At the r2SCAN meta-GGA level, an added Ta atom in a-W2N (relaxed from the largest voids, mean over sites) (remark: a learned potential made the glass) shows a Bader effective charge of Ta at the easiest hop's saddle, positive for electron loss of 1.85 e, a volume enclosed by the zero-flux surfaces around Ta at the lowest-barrier hop's saddle point of 12.4 Å3, a m_Ta at the transition state (TS) of the lowest-barrier hop of 0.0 μB and a d_min(Ta–X), X = any atom, at the lowest-energy-barrier saddle point of 2.00 Å.

At the r2SCAN+rVV10 level, single Ta atom on freestanding 1H-MoTe2 monolayer with an Te divacancy formed by removing the top and bottom Te atoms of one column (where it lands) shows a QB(Ta) of 0.62 e, a site-projected moment of Ta (Hirshfeld scheme) of 0.05 μB, a net magnetic moment (spin) of 1 μB and a minimum Ta–Mo distance of 2.51 Å.

At the r2SCAN on r2SCAN+rVV10 geometries level, a surface Ta atom (bonded to 5 N, and to C of the adsorbate; 0.5 Å below the adsorbate-free surface's top heavy atom) beside reacted CF4 (split into CF2 (on Ta) and 2 × F (on Ta)) on bare, distorted (100) surface of cubic TaN (coverage 0.65 per nm²) (remark: the thin slab distorts; the surface is metastable, as it has a lower form; other products may be lower) shows a ground-state Bader charge of Ta of 1.87 e and a QTAIM charge of Ta in the presence of the core hole, including the hole's charge of 1.39 e.

At the r2SCAN on r2SCAN+rVV10 geometries level, a Ta atom (bonded to 5 N) of intact adsorbed Ta(NMe2)5 on bare Si(100), with buckled dimers (p(2×2)) (coverage 0.85 per nm²) (remark: partly dissociated, with a bond stretched by over 18%; at best metastable, as a reacted form is lower; less sure, as electrons probably drifted into a level that the hole pulls down) shows a QTAIM charge of Ta in the presence of the core hole, including the hole's charge of 2.04 e and a change in adsorbate Bader electron population from the ground state to the core-hole state (overestimates electron transfer) of 0.67.

According to r2SCAN meta-GGA, an added Ta atom in a-Ta2N (relaxed from the largest voids, mean over sites) (remark: a learned potential made the glass) has a Bader charge of Ta at its equilibrium site of 0.73 e, an atoms-in-molecules (AIM) volume of Ta at its stable site of 15.6 Å3, a local moment on the Ta atom at its resting site of 0.0 μB and a relaxed NN distance around Ta of 2.14 Å.

At the r2SCAN on r2SCAN+rVV10 geometries level, a Ta atom (bonded to 5 Cl, and to 3 O of the surface) of intact adsorbed TaCl5 on clean α-Al2O3(0001) (coverage 0.73 per nm²) (remark: less sure, as electrons probably drifted into a level that the hole pulls down) shows a QTAIM charge of Ta in the presence of the core hole, including the hole's charge of 2.29 e and a change in adsorbate Bader electron population from the ground state to the core-hole state (overestimates electron transfer) of 0.55.

According to r2SCAN+rVV10, Ta adatom on free-standing O-doped 1H-MoSe2 monolayer (one upper-face Se replaced by O) (where it lands from below) (remark: the atom pulls one of the sheet's from its place) has a QB(Ta) of 1.30 e, a site-projected moment of Ta (Hirshfeld scheme) of 0.23 μB, a net magnetic moment (spin) of 1 μB, a minimum Ta–Se distance of 2.32 Å and a minimum Ta–Mo distance of 2.65 Å.

At the r2SCAN meta-GGA level, a Ta atom (bonded to 4 N at 2.14 to 2.27 Å; 0.3 Å outside the electrode's outer plane) in a stack of HfO2 (amorphous) contacted on both sides by TaN(001) (remark: one small model of the interface) shows a ground-state Bader charge of Ta of 1.16 e.

According to r2SCAN meta-GGA, vacancy-mediated migration of Ta in RuAl (ruthenium aluminide) (Pm-3m) (on Al's site, paired with a vacancy of Al) has a QTAIM charge of Ta in the ground-state configuration of 1.42 e, a local magnetic moment on Ta in the most stable configuration of 0.0 μB, a ΔV_rel (ground state) of 4.7 Å3, a closest Ta-Ru contact in the lowest-energy structure of 2.61 Å and a closest Ta-Al contact in the lowest-energy structure of 2.99 Å.

At the r2SCAN on r2SCAN+rVV10 geometries level, a Ta atom (in C2H5Cl3Ta; bonded to C and 3 Cl, and to 2 O of the surface) of the adsorbed product of the step O-TaCl4* + BEt3 → O-TaEtCl3* + BEt2Cl (earlier: TaCl5 binds at O-H and loses Cl as HCl) on (101)-oriented α-cristobalite SiO2 with a single-silanol surface concentration of 4.9 × 10¹⁴ cm⁻² (coverage 0.61 per nm²) (remark: the product may have lower forms) shows a ground-state Bader charge of Ta of 2.57 e, a QTAIM charge of Ta in the presence of the core hole, including the hole's charge of 2.29 e and a change in adsorbate Bader electron population from the ground state to the core-hole state (overestimates electron transfer) of 0.32.

According to r2SCAN on r2SCAN+rVV10 geometries, a surface Ta atom (bonded to 10 Ta, and to 2 C and 2 O of the adsorbate; level with the adsorbate-free surface's top heavy atom) beside the adsorbed product of the step Ru(dmbd)(CO)3 → Ru(dmbd)(CO)2* + CO* (dmbd = 2,3-dimethylbutadiene) on clean (110) surface of tantalum (coverage 0.81 per nm²) (remark: the product may have lower forms) has a ground-state Bader charge of Ta of 0.71 e and a QTAIM charge of Ta in the presence of the core hole, including the hole's charge of 0.01 e.

At the r2SCAN on r2SCAN+rVV10 geometries level, a Ta atom (in C10H31N5Ta, which has no bond to the surface; bonded to 5 N) of reacted Ta(NMe2)5 (turned into C10H31N5Ta (with H from the slab, with no bond to the surface)) on Ru(0001), with a full layer of H in fcc hollows (coverage 0.99 per nm²) (remark: other products may be lower) shows a ground-state Bader charge of Ta of 2.50 e.

According to r2SCAN meta-GGA, a Ta atom (bonded to 6 C at 2.20 to 2.27 Å; 4.4 Å into the electrode from the electrode's outer plane) in a stack of monoclinic HfO2(001) between TaC(001) electrodes (remark: one small model of the interface) has a ground-state Bader charge of Ta of 2.03 e.

At the r2SCAN meta-GGA level, Ta on Mo's site at the top of the slip by 1/2[1-11] on (110) in Mo (Im-3m) shows a Bader charge of Ta at the site nearest the fault plane of 0.60 e, a dNN(Ta), site closest to fault plane of 2.752 Å, a Q_Bader(Ta), far from the fault of 0.61 e, a shortest interatomic distance to Ta at a site far from the fault of 2.751 Å and a defect relaxation volume away from the fault, in the bulk-like region of 2.0 Å3.

At the r2SCAN+rVV10 level, Ta adatom on a free-standing GaSe monolayer containing a single top-layer Se vacancy (where it lands from below) (remark: the atom pulls one of the sheet's from its place) shows a QB(Ta) of 1.36 e, a site-projected moment of Ta (Hirshfeld scheme) of 0.77 μB, a net magnetic moment (spin) of 1 μB, a minimum Ta–Se distance of 2.40 Å and a minimum Ta–Ga distance of 2.56 Å.

According to r2SCAN meta-GGA, substitutional Ta on the Ti site at a stacking fault on the (001) plane in TiSi2 (titanium disilicide) (Fddd) (with a shift of 1/4[110], axes b < a < c) has a Bader charge of Ta at the site nearest the fault plane of 0.88 e, a dNN(Ta), site closest to fault plane of 2.585 Å, a Q_Bader(Ta), far from the fault of 0.88 e, a shortest interatomic distance to Ta at a site far from the fault of 2.581 Å and a defect relaxation volume away from the fault, in the bulk-like region of 1.0 Å3.

According to r2SCAN+rVV10, lone Ta adatom on a suspended 1H-MoS2 sheet, one layer thick, where the three S columns around one ring are vacant (where it lands) has a QB(Ta) of 0.81 e, a site-projected moment of Ta (Hirshfeld scheme) of 0.03 μB, a net magnetic moment (spin) of 1 μB, a minimum Ta–Mo distance of 2.54 Å and a minimum Ta–S distance of 2.63 Å.

At the r2SCAN meta-GGA level, vacancy-mediated migration of Ta in Al3Sc (scandium trialuminide) (Pm-3m) (on Al's site, paired with a vacancy of Al) shows a QTAIM charge of Ta in the ground-state configuration of -0.72 e, a local magnetic moment on Ta in the most stable configuration of 0.0 μB, a ΔV_rel (ground state) of 6.1 Å3, a closest Ta-Al contact in the lowest-energy structure of 2.81 Å and a closest Ta-Sc contact in the lowest-energy structure of 2.92 Å.

At the r2SCAN on r2SCAN+rVV10 geometries level, a Ta atom (in Cl4H5HfN3Ta; bonded to 2 N and 4 Cl) of the adsorbed product of the step Hf-N-H* + TaCl5 → Hf-N-TaCl4* + HCl (earlier: HfCl4 binds at N-H and loses Cl as HCl, then NH3 replaces the grafted group's Cl with NH2, releasing HCl (three times)) on NH2/NH-terminated β-Si3N4(0001) with 6.0 NH2 nm⁻² and 6.0 NH nm⁻² (coverage 0.67 per nm²) (remark: the product may have lower forms) shows a ground-state Bader charge of Ta of 2.59 e, a QTAIM charge of Ta in the presence of the core hole, including the hole's charge of 2.31 e and a change in adsorbate Bader electron population from the ground state to the core-hole state (overestimates electron transfer) of 0.19.

At the r2SCAN meta-GGA level, substitutional Ta on the Ti site in TiAl3 (titanium trialuminide) (I4/mmm) shows a net Bader charge of tantalum of -0.96 e, a local magnetic moment on Ta of 0.0 μB, a relaxation volume ΔV_rel of -0.1 Å3 and a minimum Ta-Al distance of 2.72 Å.

At the r2SCAN meta-GGA level, Ta on Zr's site in ZrN (Fm-3m) shows a net Bader charge of tantalum of 1.96 e, a local magnetic moment on Ta of 0.0 μB, a relaxation volume ΔV_rel of -3.4 Å3 and a minimum Ta-N distance of 2.25 Å.